Calculations on an O atom (bonded to 2 In and 1 Ga; 3.05 Å from the defect) at interstitial H (charge +1; as a hydroxyl; nearest metals Zn at 2.3 Å, Ga at 2.4 Å, Zn at 2.8 Å, In at 3.0 Å and Ga at 3.1 Å) in non-crystalline InGaZnO4 with LAK on r²SCAN geometries (remark: such values missed their lab check; a learned potential made the glass; the structure isn't a minimum in HSE06; includes a lasting rearrangement of the glass) yield a nuclear quadrupole coupling constant C_Q of ¹⁷O of 4.79 MHz.
With HSE06 on r²SCAN geometries, we obtain for an O atom (neighbours Zn at 1.93 Å (which has 4 O), Zn at 2.06 Å (4 O), Zn at 2.07 Å (4 O), In at 2.18 Å (5 O); 2.58 Å from the defect) at an O vacancy (charge +2; the missing O was bonded to 2 In and 2 Zn; nearest metals In at 2.2 Å, Zn at 2.3 Å, Zn at 2.4 Å, In at 2.5 Å and In at 3.4 Å) in amorphous oxide with a metal composition of In:Ga:Zn = 4:2:3 (remark: such values missed their lab check; a learned potential made the glass) a nuclear quadrupole coupling constant C_Q of ¹⁷O of 3.11 MHz and an electric field gradient asymmetry parameter of 0.40.